Relaxed structures from a DFT study of interstitial H in amorphous In-Hf oxide (In:Hf = 5:1)

They can include metastable forms and reference structures, such as a clean host or a free molecule. Learned potentials proposed many of the starting structures, and made any amorphous part.

A periodic cell (HHf10In50O95, charge -1), relaxed in r2SCAN:
156
Lattice="12.6233 0 0 0 12.6233 0 0 0 12.6233" pbc="T T T"
O 11.913 7.194 0.024
O 3.035 0.048 0.141
O 9.961 5.289 0.178
O 3.489 7.047 0.195
In 7.564 8.888 0.152
O 2.427 4.185 0.289
O 3.99 10.026 0.271
In 7.902 5.644 0.424
In 1.433 6.939 0.445
In 3.166 2.206 0.511
O 10.812 10.217 0.524
In 11.542 12.223 0.535
In 10.265 3.017 0.567
O 5.703 5.054 0.8
Hf 6.252 2.931 0.936
In 7.76 12.184 1.012
In 2.151 10.902 1.079
O 1.198 1.824 1.203
In 0.631 3.847 1.33
O 9.129 7.821 1.276
O 1.123 8.98 1.316
O 8.354 3.182 1.356
O 6.161 8.117 1.682
O 8.192 10.293 1.714
O 5.723 11.704 1.727
O 10.992 1.181 1.842
In 4.706 6.499 1.812
O 4.694 1.782 1.852
In 10.557 6.217 2.003
O 0.44 11.604 2.138
O 11.319 4.042 2.212
O 1.053 5.799 2.157
Hf 9.952 9.394 2.277
In 4.951 9.761 2.296
O 8.302 5.808 2.512
O 8.235 0.158 2.934
O 3.326 10.919 2.882
In 0.515 0.861 2.976
O 6.349 3.383 2.952
O 11.326 7.932 2.966
In 4.408 0.19 3.167
O 3.427 7.411 3.191
In 0.396 9.503 3.232
In 8.277 3.964 3.447
In 7.436 7.476 3.531
O 11.075 10.52 3.559
In 10.027 0.728 3.707
O 0.657 2.863 3.768
O 3.155 4.311 3.814
O 5.696 6.186 3.9
O 2.416 0.689 4.013
Hf 2.029 6.056 3.989
O 8.693 9.138 4.003
In 7.697 11.116 4.117
O 10.429 5.551 4.159
O 5.857 9.14 4.17
Hf 11.589 3.907 4.37
O 9.72 2.727 4.451
In 5.255 4.11 4.546
O 5.817 12.121 4.577
O 11.864 0.445 4.729
O 0.986 7.889 4.665
Hf 2.406 2.678 4.911
O 0.369 5.297 4.885
In 11.612 7.076 5.039
Hf 4.589 7.585 5.038
O 4.409 2.213 5.063
O 0.705 10.449 5.134
O 9.455 11.928 5.249
O 7.421 4.121 5.432
O 7.97 6.931 5.614
Hf 11.189 10.872 5.627
O 3.148 6.421 5.668
O 3.671 9.283 5.662
In 1.877 12.041 5.752
O 10.912 8.838 5.92
In 5.293 10.577 5.925
O 7.406 10.453 6.18
O 11.702 3.371 6.343
In 8.687 8.789 6.282
O 2.251 3.875 6.437
O 3.851 12.148 6.43
In 5.308 1.024 6.49
O 1.482 1.363 6.464
In 8.683 2.686 6.461
In 1.773 8.86 6.463
O 7.303 1.118 6.633
O 5.232 4.607 6.71
In 11.865 1.305 6.832
O 5.633 7.296 6.783
Hf 6.967 5.653 6.904
O 11.693 6.323 7.024
O 12.224 11.82 7.121
In 0.443 4.737 7.338
In 8.545 12.135 7.31
O 9.846 1.262 7.427
O 9.862 10.432 7.443
O 2.222 10.758 7.597
O 8.678 4.39 7.746
In 3.461 5.024 7.733
O 1.826 6.345 7.935
O 5.682 11.477 7.925
H 3.157 8.308 7.955
O 9.218 7.642 8.076
O 0.412 8.938 8.111
O 4.044 1.357 8.308
In 10.244 5.723 8.291
In 10.96 8.801 8.387
In 1.958 1.857 8.533
In 4.849 8.224 8.53
Hf 3.758 11.744 8.619
O 12.53 1.524 8.825
In 0.491 11.024 8.831
O 1.696 3.879 8.867
O 6.843 5.807 8.987
O 6.734 8.907 9.021
O 11.597 4.509 9.408
O 6.979 2.271 9.55
In 1.029 7.332 9.511
O 8.303 11.956 9.539
O 1.955 12.358 9.56
In 8.098 4.059 9.841
O 4.221 4.329 9.779
O 11.549 7.278 9.82
O 4.22 10.041 9.767
In 6.446 10.81 9.79
In 8.005 7.47 9.876
In 4.925 2.15 10.096
O 11.513 10.227 10.064
O 4.342 7.1 10.208
In 11.552 2.558 10.277
O 9.379 5.777 10.269
O 5 12.562 10.368
In 8.136 1.079 10.835
O 2.486 2.117 10.793
In 2.281 4.257 10.831
In 9.655 10.843 10.839
O 9.543 2.658 10.967
In 5.448 5.532 11.099
O 0.968 5.868 11.124
O 1.549 8.608 11.075
O 8.886 8.991 11.067
Hf 11.331 5.737 11.245
In 1.368 0.457 11.445
In 3.637 8.655 11.404
O 11.981 0.944 11.588
O 7.109 4.229 11.646
O 6.973 7.064 11.749
O 6.741 10.718 11.887
O 4.852 2.828 12.043
In 12.365 9.254 12.05
O 11.983 3.815 12.074
O 0.671 11.195 12.111
O 9.376 12.421 12.167
In 4.972 11.931 12.362
O 6.867 1.11 12.555

A periodic cell (HHf10In50O95, charge -1), relaxed in HSE06:
156
Lattice="12.6233 0 0 0 12.6233 0 0 0 12.6233" pbc="T T T"
In 7.577 8.868 0.143
O 3.03 0.038 0.155
O 9.943 5.325 0.181
O 3.481 7.058 0.184
O 2.431 4.152 0.261
O 3.964 10.01 0.27
In 7.853 5.586 0.429
In 1.431 6.957 0.422
In 3.158 2.19 0.528
O 10.843 10.239 0.547
In 11.548 12.245 0.545
In 10.252 3.053 0.604
Hf 6.228 2.899 1.018
O 5.788 4.966 0.995
In 7.761 12.149 0.992
In 2.138 10.9 1.097
O 1.204 1.858 1.251
O 8.336 3.286 1.344
In 0.635 3.869 1.304
O 9.142 7.832 1.271
O 1.115 8.992 1.338
O 6.148 8.11 1.669
O 8.196 10.268 1.667
O 5.715 11.696 1.695
O 10.949 1.209 1.819
In 4.715 6.488 1.759
O 4.65 1.793 1.92
In 10.471 6.205 2.041
O 1.113 5.796 2.11
O 0.435 11.647 2.127
O 11.338 4.069 2.215
Hf 9.952 9.391 2.264
In 4.962 9.757 2.28
O 8.271 5.844 2.524
O 8.28 0.1 2.905
O 3.341 10.913 2.863
In 0.535 0.872 2.998
O 11.302 7.898 2.962
O 6.405 3.232 3.073
In 4.405 0.158 3.156
O 3.459 7.366 3.171
In 0.386 9.486 3.243
In 8.265 4.018 3.483
In 7.407 7.5 3.543
O 11.105 10.481 3.566
In 10.023 0.757 3.701
O 0.645 2.848 3.812
O 3.159 4.31 3.841
O 2.432 0.689 4.037
Hf 2.028 6.048 3.974
O 5.713 6.169 3.956
O 8.678 9.162 3.988
O 5.848 9.123 4.15
In 7.715 11.131 4.13
O 10.367 5.529 4.177
O 9.689 2.734 4.449
Hf 11.579 3.909 4.377
In 5.255 4.103 4.547
O 5.821 12.101 4.547
O 0.977 7.909 4.649
O 11.85 0.451 4.718
O 0.32 5.334 4.78
Hf 2.392 2.685 4.941
In 11.6 7.063 5.024
Hf 4.578 7.581 5.022
O 0.728 10.476 5.129
O 4.387 2.263 5.168
O 9.468 11.934 5.237
O 7.428 4.152 5.473
O 7.962 6.971 5.625
Hf 11.203 10.881 5.612
O 3.1 6.476 5.668
O 3.69 9.303 5.653
In 1.906 12.054 5.763
O 10.921 8.83 5.92
In 5.304 10.586 5.912
O 7.415 10.464 6.176
O 11.713 3.367 6.341
In 8.704 8.809 6.271
O 2.156 3.933 6.411
In 1.785 8.88 6.426
O 3.881 12.158 6.437
In 5.298 1.046 6.525
O 1.497 1.359 6.498
In 8.658 2.696 6.469
O 7.287 1.115 6.662
O 5.206 4.654 6.71
In 11.866 1.314 6.835
O 5.619 7.325 6.781
Hf 6.948 5.687 6.892
O 11.674 6.268 6.991
O 12.218 11.834 7.118
In 8.568 12.143 7.298
O 9.839 1.269 7.385
In 0.401 4.702 7.432
O 9.874 10.435 7.425
O 2.229 10.777 7.581
In 3.419 5.012 7.697
O 8.668 4.39 7.776
H 3.136 8.314 7.927
O 5.664 11.404 7.938
O 1.805 6.3 7.989
O 9.23 7.662 8.075
O 0.433 8.935 8.087
O 4.052 1.338 8.349
In 10.238 5.733 8.289
In 10.987 8.794 8.347
In 4.831 8.274 8.502
In 1.953 1.82 8.573
Hf 3.768 11.739 8.628
O 12.512 1.552 8.827
In 0.494 11.013 8.796
O 1.727 3.837 8.873
O 6.846 5.846 8.981
O 6.715 8.89 9.063
O 11.593 4.496 9.399
In 1.03 7.334 9.521
O 8.305 11.952 9.524
O 6.994 2.259 9.588
O 1.936 12.339 9.555
O 4.229 4.304 9.754
O 11.554 7.254 9.764
O 4.196 10.038 9.782
In 6.46 10.8 9.794
In 8.157 4.024 9.859
In 8.047 7.497 9.879
O 11.525 10.223 10.037
In 4.945 2.138 10.132
O 4.312 7.127 10.155
In 11.565 2.557 10.312
O 9.388 5.78 10.256
O 5.014 12.544 10.381
O 2.481 2.098 10.799
In 2.317 4.252 10.823
In 5.556 5.601 10.8
In 9.675 10.846 10.793
In 8.144 1.064 10.858
O 9.549 2.648 10.976
O 0.975 5.845 11.117
O 1.548 8.593 11.084
O 8.894 9.014 11.063
Hf 11.337 5.754 11.245
In 1.387 0.43 11.442
In 3.629 8.649 11.398
O 12.019 0.94 11.599
O 7.04 4.301 11.563
O 6.988 7.062 11.743
O 6.721 10.695 11.879
O 4.867 2.732 12.091
O 11.95 3.824 12.085
In 12.375 9.281 12.06
O 0.683 11.19 12.12
O 9.382 12.388 12.132
In 4.942 11.877 12.348
O 6.944 1.133 12.603
O 11.936 7.237 12.578

A periodic cell (HHf10In50O95, charge -1), relaxed in r2SCAN:
156
Lattice="12.6233 0 0 0 12.6233 0 0 0 12.6233" pbc="T T T"
O 11.811 7.251 0.098
O 2.463 4.156 0.24
O 9.934 5.288 0.223
In 7.476 8.816 0.249
O 3.45 7.098 0.292
O 3.983 10.101 0.262
In 3.083 2.176 0.506
In 7.87 5.494 0.456
In 1.383 7.038 0.47
O 10.794 10.25 0.542
In 11.604 12.263 0.499
In 10.239 2.995 0.589
O 5.621 4.965 0.801
Hf 6.166 2.863 0.904
In 2.131 10.955 1.043
In 7.742 12.186 1.07
In 0.612 3.911 1.202
O 1.18 1.91 1.315
O 8.276 3.135 1.304
O 1.119 9.038 1.328
O 9.027 7.808 1.487
O 6.095 8.106 1.745
O 10.946 1.189 1.795
O 4.636 1.7 1.807
In 4.686 6.46 1.828
O 8.166 10.29 1.753
O 5.697 11.707 1.784
In 10.544 6.279 2.012
O 1.066 5.794 2.148
O 0.431 11.651 2.116
O 11.339 4.035 2.2
Hf 9.959 9.438 2.302
In 4.905 9.77 2.325
O 8.27 5.683 2.538
O 6.263 3.292 2.94
O 3.282 10.936 2.88
O 8.171 0.165 2.994
In 0.546 0.877 3.019
O 11.346 8.009 2.987
In 4.393 0.194 3.244
In 0.382 9.523 3.225
O 3.439 7.375 3.258
In 8.191 3.83 3.429
In 7.493 7.41 3.499
O 11.026 10.583 3.583
In 10.016 0.688 3.666
O 5.714 6.146 3.915
O 0.637 2.803 3.955
O 3.132 4.309 4
Hf 1.979 6.037 3.976
O 8.66 9.118 4.045
O 2.434 0.702 4.06
O 10.492 5.656 4.128
O 5.806 9.132 4.228
In 7.709 11.092 4.172
Hf 11.578 3.953 4.3
O 9.709 2.705 4.361
In 5.263 4.05 4.584
O 11.837 0.418 4.684
O 0.977 7.85 4.657
O 5.808 12.091 4.674
O 0.412 5.223 4.928
Hf 2.404 2.636 5.019
Hf 4.623 7.544 5.048
O 4.415 2.144 5.092
In 11.641 7.097 5.124
O 0.672 10.409 5.116
O 9.45 11.92 5.283
O 7.414 4.048 5.453
O 7.972 6.855 5.632
O 3.056 6.447 5.731
Hf 11.224 10.91 5.655
O 3.758 9.19 5.884
In 1.806 11.947 5.865
O 10.844 8.869 5.981
In 5.33 10.527 6.013
O 11.395 3.382 6.26
In 8.689 8.7 6.272
O 7.48 10.398 6.268
O 1.482 1.315 6.401
In 5.382 0.945 6.495
In 8.839 2.704 6.473
In 1.849 8.608 6.511
O 3.778 12.081 6.516
O 7.393 1.154 6.609
In 11.919 1.375 6.658
O 5.179 4.636 6.689
O 2.24 3.654 6.841
O 5.633 7.255 6.819
Hf 6.962 5.586 6.913
O 11.755 6.192 7.049
O 12.386 11.926 7.055
In 8.501 12.132 7.332
O 9.951 1.2 7.48
In 0.171 4.398 7.554
In 3.411 5.339 7.617
O 10.129 10.693 7.615
O 2.234 10.524 7.656
O 8.719 4.421 7.756
O 5.75 11.57 7.902
O 0.429 8.668 8.015
O 2.898 7.467 8.143
O 9.256 7.771 8.145
O 4.197 1.422 8.25
H 1.458 10.39 8.221
In 2.137 1.955 8.359
In 10.233 5.854 8.352
O 0.066 2.34 8.475
In 11.066 8.869 8.461
In 4.84 8.152 8.581
Hf 3.758 11.741 8.647
O 1.64 5.232 8.838
O 6.847 5.783 8.998
O 6.732 8.907 9.028
In 11.382 12.081 9.003
O 2.034 12.567 9.241
O 7.066 2.242 9.524
O 11.516 4.528 9.466
In 1.118 7.243 9.463
O 8.279 11.897 9.595
O 4.197 9.975 9.674
O 4.198 4.339 9.756
O 11.587 7.234 9.836
In 6.417 10.802 9.804
In 8.153 4.046 9.854
In 7.953 7.459 9.932
In 5.024 2.199 10.013
O 11.318 10.113 10.207
In 11.589 2.559 10.275
O 9.342 5.805 10.308
O 4.96 12.519 10.342
O 4.503 7.161 10.373
O 2.175 2.329 10.493
In 8.18 1.047 10.848
In 2.286 4.398 10.784
O 9.565 2.643 10.99
In 1.424 0.355 11.149
In 5.46 5.485 11.105
O 1.545 8.494 11.144
In 9.503 10.735 11.089
O 8.81 8.865 11.237
Hf 11.316 5.771 11.304
O 0.882 5.862 11.312
O 12.108 0.975 11.534
In 3.621 8.666 11.458
O 7.054 4.127 11.627
O 6.975 6.959 11.842
O 6.733 10.695 11.916
O 4.772 2.68 11.986
In 12.334 9.273 11.966
O 11.925 3.808 12.082
O 0.674 11.206 12.068
O 9.363 12.455 12.251
In 5.002 12.021 12.391
O 6.801 1.034 12.529
O 2.981 0.094 12.594

A periodic cell (HHf10In50O95, charge -1), relaxed in HSE06:
156
Lattice="12.6233 0 0 0 12.6233 0 0 0 12.6233" pbc="T T T"
O 11.837 7.295 0.036
O 2.459 4.118 0.221
O 9.948 5.319 0.244
In 7.481 8.817 0.225
O 3.433 7.12 0.303
O 3.956 10.103 0.259
In 7.881 5.493 0.459
In 1.373 7.055 0.457
O 10.824 10.272 0.533
In 11.617 12.281 0.503
In 3.095 2.169 0.552
In 10.235 3.013 0.607
O 5.616 4.979 0.799
Hf 6.172 2.868 0.915
In 7.744 12.171 1.049
In 2.119 10.96 1.053
In 0.613 3.918 1.186
O 8.279 3.201 1.315
O 1.117 9.052 1.349
O 1.202 1.942 1.378
O 9.035 7.812 1.47
O 6.088 8.126 1.731
O 8.19 10.277 1.665
O 10.885 1.203 1.76
In 4.689 6.483 1.812
O 5.701 11.706 1.759
O 4.644 1.714 1.85
O 1.1 5.792 2.114
In 10.493 6.269 2.055
O 0.429 11.702 2.092
O 11.355 4.039 2.209
Hf 9.957 9.438 2.27
In 4.914 9.786 2.309
O 8.243 5.723 2.546
O 3.301 10.949 2.858
O 8.198 0.118 2.973
O 6.272 3.314 2.954
O 11.331 7.984 2.974
In 0.582 0.879 3.053
In 4.398 0.177 3.236
In 0.364 9.492 3.233
O 3.446 7.358 3.256
In 8.181 3.883 3.447
In 7.462 7.45 3.503
O 11.045 10.55 3.568
In 10.009 0.723 3.651
O 5.71 6.155 3.922
O 0.643 2.796 3.996
O 3.126 4.316 4.037
Hf 1.976 6.039 3.955
O 8.634 9.156 4.014
O 2.462 0.703 4.08
O 10.46 5.64 4.146
O 5.787 9.12 4.216
In 7.725 11.121 4.207
Hf 11.579 3.947 4.307
O 9.674 2.721 4.368
In 5.255 4.056 4.589
O 11.818 0.438 4.659
O 0.966 7.86 4.658
O 5.802 12.077 4.669
O 0.383 5.255 4.864
Hf 2.409 2.628 5.045
Hf 4.618 7.547 5.045
O 4.424 2.171 5.145
In 11.64 7.073 5.127
O 0.671 10.442 5.08
O 9.462 11.931 5.27
O 7.398 4.063 5.468
O 7.947 6.896 5.631
Hf 11.231 10.905 5.627
O 3.016 6.484 5.734
O 3.76 9.199 5.876
In 1.808 11.93 5.893
O 10.841 8.852 5.956
In 5.332 10.524 6.013
O 11.442 3.368 6.256
In 8.704 8.713 6.268
O 7.488 10.403 6.269
O 1.48 1.297 6.412
In 5.362 0.937 6.518
In 8.788 2.7 6.474
In 1.881 8.563 6.516
O 3.776 12.076 6.532
O 7.368 1.132 6.633
In 11.911 1.368 6.651
O 5.157 4.679 6.684
O 5.617 7.274 6.824
O 2.216 3.646 6.86
Hf 6.95 5.612 6.915
O 11.739 6.135 7.035
O 12.378 11.928 7.031
In 8.537 12.138 7.33
O 9.933 1.219 7.425
In 0.153 4.364 7.607
In 3.378 5.346 7.584
O 10.139 10.672 7.588
O 2.23 10.505 7.651
O 8.711 4.413 7.762
O 5.728 11.525 7.907
O 0.44 8.625 7.99
O 9.274 7.766 8.134
O 2.917 7.447 8.166
H 1.458 10.354 8.21
O 4.194 1.418 8.272
In 2.125 1.923 8.364
In 10.234 5.842 8.357
In 11.084 8.851 8.44
O 0.053 2.31 8.494
In 4.853 8.133 8.609
Hf 3.76 11.721 8.663
O 1.647 5.225 8.843
O 6.862 5.8 8.99
O 6.735 8.894 9.037
In 11.413 12.067 8.999
O 2.029 12.544 9.25
O 11.508 4.502 9.477
In 1.12 7.228 9.465
O 7.053 2.252 9.56
O 8.271 11.899 9.58
O 4.19 9.954 9.678
O 4.218 4.336 9.815
O 11.595 7.195 9.792
In 6.427 10.787 9.796
In 8.15 4.047 9.86
In 7.97 7.46 9.927
In 5.011 2.203 10.033
O 11.326 10.073 10.189
In 11.584 2.541 10.299
O 9.346 5.798 10.306
O 4.952 12.504 10.345
O 4.538 7.178 10.411
O 2.186 2.323 10.467
In 8.178 1.044 10.85
In 2.297 4.382 10.783
O 9.563 2.633 10.992
In 5.473 5.495 11.122
O 1.547 8.483 11.132
In 9.53 10.742 11.053
In 1.445 0.356 11.153
O 8.788 8.901 11.206
O 0.892 5.842 11.313
Hf 11.329 5.778 11.305
In 3.61 8.669 11.46
O 12.159 1.004 11.578
O 7.057 4.147 11.629
O 7.009 6.956 11.846
O 6.687 10.682 11.896
O 4.781 2.632 12.015
In 12.349 9.297 11.955
O 11.906 3.811 12.095
O 0.694 11.207 12.06
O 9.351 12.434 12.215
In 4.985 11.992 12.377
O 2.982 0.106 12.61
O 6.841 1.054 12.553

A periodic cell (Hf10In50O95), relaxed in r2SCAN:
155
Lattice="12.6233 0 0 0 12.6233 0 0 0 12.6233" pbc="T T T"
O 9.951 5.265 0.21
O 3.539 6.933 0.179
O 4.008 10.046 0.223
O 2.42 4.071 0.299
O 11.866 7.125 0.309
In 7.505 8.717 0.315
In 3.002 2.055 0.431
In 10.238 2.987 0.54
In 7.889 5.355 0.504
In 1.45 6.995 0.543
O 10.821 10.078 0.521
In 11.535 12.087 0.547
Hf 6.098 2.804 0.871
O 5.586 4.914 0.863
In 2.112 10.911 0.963
O 1.033 1.722 1.099
In 7.726 12.172 1.072
O 8.246 3.077 1.224
In 0.616 3.815 1.297
O 1.326 8.961 1.395
O 10.942 1.138 1.639
O 8.221 10.265 1.631
O 4.577 1.622 1.726
O 9.055 7.756 1.707
O 5.69 11.681 1.743
O 6.105 8.091 1.815
In 4.711 6.457 1.874
In 10.68 6.331 1.976
O 0.399 11.536 2.131
O 11.315 3.983 2.17
O 1.095 5.76 2.277
In 4.887 9.766 2.306
Hf 9.978 9.493 2.363
O 8.358 5.515 2.568
O 3.242 10.934 2.838
O 6.22 3.196 2.916
O 8.166 0.202 2.973
In 0.609 0.808 2.973
O 11.462 8.264 3.11
In 4.404 0.186 3.251
O 3.483 7.318 3.325
In 0.632 9.472 3.261
In 8.175 3.631 3.372
In 7.687 7.259 3.522
O 10.615 10.982 3.533
In 10.078 0.623 3.558
O 0.697 2.85 3.736
O 2.475 0.792 3.957
O 3.219 4.355 4.039
O 10.803 5.774 4.025
O 5.831 6.158 4.003
Hf 2.021 6.024 4.108
O 8.556 9.147 4.071
In 7.798 11.188 4.249
O 9.781 2.66 4.273
Hf 11.632 3.955 4.25
O 5.553 9.24 4.272
O 11.869 0.52 4.649
In 5.324 4.031 4.608
O 5.883 12.176 4.662
O 1.077 7.875 4.83
Hf 2.439 2.655 4.978
O 0.489 10.572 4.994
O 4.433 2.154 5.097
Hf 4.72 7.536 5.102
O 0.577 5.02 5.151
In 11.67 7.276 5.184
O 7.477 3.97 5.408
O 9.413 12.162 5.43
O 8.229 6.756 5.636
Hf 11.144 11.011 5.621
O 3.13 6.501 5.852
O 10.764 9.003 5.954
In 5.333 10.61 5.974
In 1.727 11.903 5.996
O 11.235 3.39 6.201
O 1.476 1.335 6.331
In 8.623 8.676 6.333
O 7.496 10.427 6.292
In 8.975 2.664 6.449
O 3.787 12.138 6.402
In 5.411 1.001 6.535
O 4.113 9.017 6.479
In 11.942 1.444 6.611
O 7.453 1.238 6.698
O 5.241 4.599 6.723
O 5.89 7.198 6.767
In 2.014 8.575 6.792
O 2.363 3.631 6.851
Hf 7.053 5.503 6.872
O 11.638 6.187 6.982
O 12.312 12.011 7.087
In 0.247 4.509 7.363
In 8.431 12.15 7.398
O 2.214 10.528 7.548
O 10.125 10.759 7.641
In 3.491 5.283 7.738
O 10.103 1.122 7.8
O 8.762 4.306 7.766
O 5.736 11.676 7.867
O 0.357 8.385 8.014
O 9.323 7.805 8.201
O 4.19 1.479 8.251
In 2.137 2.011 8.333
O 0.078 2.528 8.326
In 10.148 5.819 8.287
O 2.978 7.373 8.373
In 4.951 8.197 8.455
In 11.077 8.938 8.517
Hf 3.642 11.637 8.511
O 1.611 5.185 8.837
O 6.972 5.767 8.929
In 11.243 12.133 8.912
O 6.851 8.989 8.964
O 2.035 -0.001 9.147
O 7.102 2.223 9.54
O 11.577 4.741 9.477
In 1.128 7.179 9.565
O 4.216 9.975 9.613
O 8.328 11.93 9.617
O 4.143 4.399 9.842
In 6.362 10.855 9.756
In 8.102 4.071 9.871
In 5.083 2.112 10.015
In 7.898 7.445 9.966
In 11.641 2.726 10.15
O 11.162 10.367 10.155
O 9.373 5.822 10.288
O 11.637 7.591 10.258
O 4.987 12.502 10.345
O 4.876 7.312 10.372
O 11.884 0.666 10.548
O 1.906 2.315 10.52
In 2.219 4.35 10.828
In 8.235 1.074 10.874
In 1.322 0.29 11.039
O 9.609 2.676 10.962
O 1.574 8.509 11.214
In 9.28 10.651 11.159
In 5.337 5.517 11.297
Hf 11.292 5.791 11.334
O 8.902 8.701 11.332
O 0.889 5.869 11.355
In 3.675 8.628 11.379
O 6.968 4.102 11.625
In 12.213 9.152 11.784
O 6.849 10.654 11.847
O 4.695 2.633 11.949
O 7.035 6.869 11.949
O 11.958 3.732 12.053
O 0.527 11.227 12.051
O 9.415 12.413 12.254
In 4.997 11.966 12.358
O 6.809 1.009 12.502
O 2.923 12.612 12.46
